Computed values

w-Al0.667Zn0.167Hf0.167N with a 180° domain wall on (10-10), IDB* (zigzag) domain wall, one random supercell of 216 sites, no configurational averaging
functional: r2SCAN+rVV10
mean bond length d_av of Al away from the domain wall: 1.903 Å
mean bond length d_av of Zn away from the domain wall: 2.044 Å
mean bond length d_av of Hf away from the domain wall: 2.058 Å
l_av(Al), domain wall: 1.900 Å
l_av(Zn), domain wall: 2.031 Å
l_av(Hf), domain wall: 2.055 Å

hydroxylated m-HfO2(-111) surface (OH coverage: 2.3 nm⁻² terminal, 2.3 nm⁻² bridging), band of the skeletal bend at Si bonded to two C, N and O (mixed with the Hf-O stretch of O bonded to Hf and Si; the higher in wavenumber of 2 such; one mode per cell) at the reacting site after the step O-H* + SiMe2(NMe2)2 → O-SiMe2(NMe2)* + HNMe2, 1.3 nm² supercell
functional: rev-vdW-DF2
remark: not checked against measurements; the product may have lower forms; less sure, as it couples to atoms that were held
IR intensity per cell from the dynamic dipole normal to the surface: 27 km/mol

removal of NCO from gaseous AlH2(NCO) to leave AlH2
functional: PBE0-D3(BJ)//ωB97X-D3(BJ)
remark: not checked against measurements
0 K bond dissociation energy: 5.19 eV

wurtzite CoO(0001) with 5.7 bridging OH per nm² (a model of cobalt's native oxide) versus methylated amorphous SiO2 (a model of SiOCH), with 2.8 Si-CH3 and 1.4 OH per nm², initial uptake of bis(ethylcyclopentadienyl)ruthenium after the inhibitor acetylacetone (enol) (100 Pa; a layer with a one-molecule gap in each cell wherever it stays), partial pressure of the precursor: 10 Pa
functional: transition-state theory on optB88-vdW//r2SCAN+rVV10 (no better than guessing on published processes)
remark: r2SCAN+rVV10 missed its lab check on sticking probabilities; first steps on ideal surfaces, not a film's selectivity; one patch of a glass that a learned potential made; the slab may have a lower form; this approach missed its lab check on selectivity; this method nearly closes the oxide's gap; uptake on SiOCH may be too high; uptake on oxidised Co is rough
orders of magnitude in uptake-rate ratio, oxidized Co over SiOCH, at 250 °C: 6.0
orders of magnitude in uptake-rate ratio, oxidized Co over SiOCH, at 350 °C: 4.7

aqueous conversion of [Co(C2H4O7P2)(H2O)3]⁻ (octahedral, quintet, ligand bound by 1 alcohol O and 2 phosphoryl O, protonated at phosphoryl O) to [Co(C2H4O7P2)(H2O)4]⁻ (octahedral, singlet, ligand bound by 1 alcohol O and 1 phosphoryl O, protonated at phosphoryl O), balanced by liquid water; ligand, in any protonation state: 1-hydroxyethane-1,1-diphosphonate
functional: r2SCAN-D4/SMD//B3LYP-D4 with no outer waters
remark: not checked against measurements; a ligand is largely a radical, so the oxidation state is only formal
ΔG°(25 °C): -7.9 kJ mol⁻¹

MoSi2 (I4/mmm), C11b structure, in tension along [101], other stresses relaxed
functional: RPBE
remark: not checked against measurements; in r2SCAN an instability sets in before the peak
engineering strain at the peak of the tensile stress–strain curve: 15 %

OH-covered a-SiO2 with 4.1 OH nm⁻², reaction O-H* + O-SiMe2(NMe2)* → (O)2SiMe2* + HNMe2 (later ligand exchange; following O-H* + SiMe2(NMe2)2 → O-SiMe2(NMe2)* + HNMe2; the grafted Si is bonded to one O of the surface), surface cell area 1.45 nm²
functional: ωB97M-V//r2SCAN+rVV10 with a CCSD(T) cluster correction
remark: not checked against measurements; one patch of a glass that a learned potential made
energy of reaction to the separated products: 0.19 eV
reaction energy, final state = products on the surface before desorption: -0.19 eV
E_des (product): 0.37 eV

surface decomposition of SiFI2* to SiI2* + F* on the Si termination of Mo3Si(110)
functional: harmonic transition-state theory on RPBE//rev-vdW-DF2
log10 k_fwd (s⁻¹) at 200 °C: 2.8
log10 k_fwd (s⁻¹) at 300 °C: 4.5
log10 k_fwd (s⁻¹) at 400 °C: 5.7
log10 of the reverse rate coefficient in s⁻¹ per surface site at 300 °C, for unit coverages of the reacting species: 7.6

beta-trisilicon tetranitride (P6_3/m), C–vacancy defect pair (C(Si)–V(N)), charge -2, spin 1/2, on the N site with 3 Si at a mean 1.74 Å, about C1 symmetry, nucleus: Si with 4 N at 1.72 to 1.77 Å, 3.05 Å from the atom with the most spin
functional: HSE06
remark: the isotropic part lacks core polarization
smallest-magnitude principal value of the ²⁹Si hyperfine tensor: -21.5 MHz
intermediate-magnitude principal value of the ²⁹Si hyperfine tensor: -21.8 MHz
silicon-29 hyperfine interaction along the principal axis of strongest coupling: -29.5 MHz

reaction Ru(OH)* + H* → Ru* + H2O* on Ru/Si-terminated CsCl-type RuSi(110)
functional: RPBE//rev-vdW-DF2
remark: this method puts whole depositions too far uphill
reaction energy for separately adsorbed reactants and products: 0.55 eV

amorphous mixed oxide of indium, gallium and zinc in the atomic proportions 4:2:3, Zn atom (bonded to 4 O; 3.39 Å from the defect) at an O vacancy holding one H (charge -1; as H on metal; the missing O was bonded to 1 In, 1 Ga and 1 Zn; nearest metals Zn at 1.8 Å, In at 1.8 Å, In at 2.8 Å, In at 2.9 Å and Ga at 3.1 Å)
functional: LAK on r2SCAN geometries
remark: such values missed their lab check; a learned potential made the glass; metals trap two of the electrons, and in HSE06 such forms are almost never as stable as charge +1
QCC C_Q for Zn-67: 18.4 MHz

OCH3 adsorbed on hydroxylated α-Al2O3(0001), with 15.3 bridging OH per nm², coverage 0.73 per nm², intact
functional: ωB97M-V//r2SCAN+rVV10
remark: not checked against measurements
adsorption energy (negative if bound): -0.38 eV

SiC (P63mc), Se on Si's site at the double Shockley stacking fault (6,2) on (0001), 4H polytype, Zhdanov numbers counted towards the Si face, charge 0
functional: r2SCAN (VASP)
remark: not checked against measurements; a lower structure may be missing
E_seg (site nearest the SF plane vs. bulk k site, negative = bound): 0.039 eV
segregation energy at the most favorable site near the fault (relative to the bulk cubic site, negative if bound): 0.034 eV

indium zinc oxide (amorphous, 2 In per 1 Zn), In atom (bonded to 5 O at 2.05 to 2.13 Å), defect-free, melt-quenched sample 1
functional: HSE06 on r2SCAN geometries
remark: such values missed their lab check, which had only other elements; a learned potential made the glass
¹¹⁵In quadrupolar coupling constant C_Q: 313 MHz

Si(100)-(2×1) slab fully H-capped at the dimers, one H per dimer atom, etch step H2O2(g) → H2O (near the surface, with no covalent bond to it) + O (on its neighbour Si and the site's own Si), with the surface's Si-Si (the named bond) parted (the first reaction of H2O2 near the Si-Si back bond of (*Si)SiF3; once the site has reacted with 2 HF), surface unit cell of 1.18 nm²
functional: transition-state theory on r2SCAN+rVV10
remark: this method missed its lab check on barriers; another bond may react more easily
lg(r/s⁻¹) per free surface site at 25 °C, starting from the gas at a pressure of 1 Torr: -1.6
lg(r/s⁻¹) per free surface site at 250 °C, starting from the gas at a pressure of 1 Torr: -0.2
lg(r/s⁻¹) per free surface site at 600 °C, starting from the gas at a pressure of 1 Torr: 0.7
base-10 logarithm of the forward rate constant in s⁻¹ at 25 °C, with the adsorbed state as the initial state: 3.4
base-10 logarithm of the forward rate constant in s⁻¹ at 250 °C, with the adsorbed state as the initial state: 6.9
base-10 logarithm of the forward rate constant in s⁻¹ at 600 °C, with the adsorbed state as the initial state: 8.8

hexagonal zirconium (P6_3/mmc), Cu diffusion by exchange with a vacancy, substituting for Zr, as a complex with a vacant Zr site
functional: r2SCAN
local magnetic moment on Cu in the transition state: 0.0 Bohr magnetons
transition-state relaxation volume: -18.3 Å3
minimum Cu-Zr distance at the transition state: 2.65 Å

rhombohedral ZnInGaO₄ (IGZO) (R3m), B-for-Zn substitution, ordered structure, charge state +1, phonon-carrier scattering neglected, defect concentration 1×10²⁰ cm⁻³, directionally averaged
functional: PBEsol (partly with r2SCAN force constants) + T-matrix and Boltzmann transport
remark: the same calculation in r2SCAN missed its lab check on dopants that give free carriers; the real, disordered material conducts heat much less well
lattice thermal conductivity at 300 K with defect scattering from the mass difference only: 21.9 W/(m·K)

CH3C(N)NC(CH2)O(a) → CH3C(N)NCCH2(a) + O(a) on the Cu(111) facet
functional: rev-vdW-DF2
breaking C-O bond distance at the TS: 2.08 Å
absolute value of the transition-state imaginary frequency, frozen slab: 269 cm-1
net Bader charge of the adsorbate at the transition state: -1.43 e
ΔE_ZPE‡ for the forward reaction: -0.09 eV

Hf0.5Zr0.5O2:Y (Pca2₁, 6.25% cation-site substitution, 1.56% of O sites vacant for charge balance), (111) film, +2% biaxial strain, Hf15Zr15Y2O63 SQS cell, homogeneous polarization switching via Pbcm with O crossing the cation planes
functional: r2SCAN+rVV10
remark: this method missed its lab check; real films switch at far lower fields
intrinsic coercive field for forward switching, from the steepest slope of the energy path: 18.6 MV/cm
intrinsic switching field from the maximum slope of the energy path, backward: 17.1 MV/cm

O-deficient orthorhombic Pca2_1 Hf0.5Zr0.5O2 with uncompensated vacancies on 3.12% of the O sites, (001)-oriented film, ε = 0% (biaxial), one Hf16Zr16O62 special quasirandom structure, monodomain, x1 along the long cell axis, x3 along P referenced to fluorite
functional: LDA
remark: not checked against measurements
elastic tensor component C11: 406 GPa
elastic tensor component C22: 387 GPa
elastic tensor component C33: 343 GPa
elastic tensor component C23: 128 GPa
elastic tensor component C13: 129 GPa
elastic tensor component C12: 171 GPa

pristine (100) surface of TiN, reaction [C6H6N]* + Mo(C6H6)2 → [C6H6N]Mo(C6H6)* + C6H6 at a full inhibitor layer of aniline (bound by aniline → C6H6N* + ½ H2; 4.5 per nm²), less one molecule per cell,, 1.78 nm² periodic slab, gas held at 10 Pa
functional: transition-state theory on optB88-vdW//r2SCAN+rVV10
remark: not checked against measurements; a structure isn't fully relaxed; an unconfirmed saddle; other bonds change too; with estimated vibrations
log10 of net reaction events per site per second at 150 °C, disregarding competing reactions: -11.5
log10 of net reaction events per site per second at 250 °C, disregarding competing reactions: -9.3
log10 of net reaction events per site per second at 350 °C, disregarding competing reactions: -7.7

IrF6* → IrF5* + F* on Ir(111) precovered with 5.8 F/nm², 1.03 nm² surface supercell
functional: rev-vdW-DF2
breaking Ir-F bond distance at the TS: 2.61 Å
absolute value of the transition-state imaginary frequency, frozen slab: 103 cm-1
net Bader charge of the adsorbate at the transition state: -1.19 e
ΔE_ZPE‡ for the forward reaction: -0.02 eV

substitutional titanium on an copper site in a-Cu50Ta50, arithmetic mean over sites
functional: PBEsol on r2SCAN geometries
remark: not checked against measurements; a learned potential made the glass; only 1 site gave a value; sites were chosen for an easy hop of the host's atom
barrier to jump into a neighbouring Cu vacancy: 0.58 eV

cyclo[CH2CH2CH2CH2CH2]* on Mo(321)
functional: RPBE//rev-vdW-DF2
remark: the same calculation in rev-vdW-DF2 missed its lab check
adsorption energy E_ads (negative = bound): 0.19 eV
formation energy with CH4(g) and H2(g) as reference states: 4.30 eV